crystal, case, functional, remark, result
aqueous equilibrium [Au(C2H8NO)(OH)(H2O)2]³⁺ ⇌ [Au(C2H6NO)(H2O)2]²⁺ + H2O + H⁺, "ligand, in any protonation state: ethanolamine", ωB97M-V/C-PCM//B3LYP-D4 with no outer waters and a literature proton hydration energy, the same calculation in ωB97M-V/SMD missed its lab check; a structure keeps a stray imaginary mode, pKa at 25 °C -22.8
reaction [Ti(NH3)(H2O)5]³⁺ ⇌ [Ti(NH3)(OH)(H2O)4]²⁺ + H⁺ in aqueous solution, -, PBE0-D3(BJ)/SMD//B3LYP-D4 with no outer waters and a literature proton hydration energy, the same calculation in ωB97M-V/SMD missed its lab check; the method's mean absolute error on like measurements is 4.1 log units, pKa at 25 °C -5.0
reaction [Fe(C3H4N2)2(H2O)4]³⁺ ⇌ [Fe(C3H4N2)2(OH)(H2O)3]²⁺ + H⁺ in aqueous solution, "ligand, in any protonation state: imidazole", r²SCAN-D4/SMD//B3LYP-D4 with no outer waters and a literature proton hydration energy, the same calculation in ωB97M-V/SMD missed its lab check; the method's mean absolute error on like measurements is 4.0 log units, pKa at 25 °C -4.7
the aqueous equilibrium [Te(HO2)(OH)3] ⇌ [TeO(HO2)(OH)2]⁻ + H⁺, "ligand, in any protonation state: peroxide", PBE0-D3(BJ)/SMD//B3LYP-D4 with no outer waters and a literature proton hydration energy, the same calculation in ωB97M-V/SMD missed its lab check; the method's mean absolute error on like measurements is 4.1 log units, pKa at 25 °C 8.4
the aqueous equilibrium [Au(C2H5NO2)(OH)(H2O)2]²⁺ ⇌ [Au(C2H4NO2)(OH)(H2O)]⁺ + H2O + H⁺, "ligand, in any protonation state: glycinate", ωB97M-V/SMD//B3LYP-D4 with no outer waters and a literature proton hydration energy, this method missed its lab check; the method's mean absolute error on like measurements is 4.1 log units, pKa at 25 °C -12.1; standard Gibbs energy of reaction at 25 °C -68.9 kJ/mol
[Au(C3H3O4)(H2O)3]²⁺(aq) ⇌ [Au(C3H3O4)(OH)(H2O)2]⁺(aq) + H⁺(aq), "ligand, in any protonation state: malonate", PBE0-D3(BJ)/SMD//B3LYP-D4 with no outer waters and a literature proton hydration energy, the same calculation in ωB97M-V/SMD missed its lab check; the method's mean absolute error on like measurements is 4.1 log units, pKa at 25 °C -11.2
the aqueous equilibrium [Ta(C2H3O2)2(OH)3] + H2O ⇌ [TaO(C2H3O2)2(OH)2(H2O)]⁻ + H⁺, "ligand, in any protonation state: acetate", r²SCAN-D4/SMD//B3LYP-D4 with no outer waters and a literature proton hydration energy, the same calculation in ωB97M-V/SMD missed its lab check; the method's mean absolute error on like measurements is 4.0 log units, pKa at 25 °C 4.6
equilibrium [Bi(SO4)(H2O)6]⁺ + H2O ⇌ [Bi(SO4)(OH)(H2O)6] + H⁺ in aqueous solution, "ligand, in any protonation state: sulfate", PBE0-D3(BJ)/SMD//B3LYP-D4 with 12 explicit outer waters, the same calculation in ωB97M-V/SMD missed its lab check; the method's mean absolute error on like measurements is 2.2 log units, pKa at 25 °C 2.8
loss of H⁺ from [Sn(C2H4NO2)(H2O)2]⁺ to give [Sn(C2H4NO2)(OH)(H2O)] in water, "ligand, in any protonation state: glycinate", ωB97M-V/SMD//B3LYP-D4 with 12 explicit outer waters plus a DLPNO-CCSD(T) correction found without them, the same calculation in ωB97M-V/SMD missed its lab check; the method's mean absolute error on like measurements is 1.9 log units, pKa at 25 °C 3.1
the aqueous equilibrium [WO(H2PO4)2(OH)2(H2O)] ⇌ [WO2(H2PO4)2(OH)(H2O)]⁻ + H⁺, "ligand, in any protonation state: phosphate", ωB97M-V/SMD//B3LYP-D4 with 12 explicit outer waters, this method missed its lab check; the method's mean absolute error on like measurements is 1.6 log units, pKa at 25 °C 1.4; standard Gibbs energy of reaction at 25 °C 8.1 kJ/mol
reaction [Sc(C2H6O7P2)(H2O)5]⁺ ⇌ [Sc(C2H5O7P2)(H2O)4] + H2O + H⁺ in aqueous solution, "ligand, in any protonation state: 1-hydroxyethane-1,1-diphosphonate", ωB97M-V/SMD//B3LYP-D4 with no outer waters and a literature proton hydration energy, this method missed its lab check; the method's mean absolute error on like measurements is 4.1 log units, pKa at 25 °C -0.9; standard Gibbs energy of reaction at 25 °C -5.1 kJ/mol
the aqueous equilibrium [Co(NO3)(H2O)5]²⁺ ⇌ [Co(NO3)(OH)(H2O)4]⁺ + H⁺, "ligand, in any protonation state: nitrate", PBE0-D3(BJ)/SMD//B3LYP-D4 with no outer waters and a literature proton hydration energy, "the same calculation in ωB97M-V/SMD missed its lab check; the method's mean absolute error on like measurements is 4.1 log units; a closed shell was kept, though an open one is lower", pKa at 25 °C -1.2